First-principles data

Formula; Symmetry; Functional; Magnetic moment [μB/atom]
CdCu₂SiSeS₃; Cm; r2SCAN meta-GGA; 0.00